Computed values

formula	space group	method	electron density of states mass [m_e]	effective density of conduction states at 300 K [per cm³]	distance to the next conduction band [eV]	hole mass [m_e]	hole density of states mass [m_e]	effective density of valence states at 300 K [per cm³]
C10H18O4	P21/c	r2SCAN+rVV10	8.4	6.1e+20	0.00	3.6	12	1.1e+21
SrPb2Br6	C2/m	r2SCAN+rVV10	0.69	1.4e+19	0.71	2.8	5.1	2.9e+20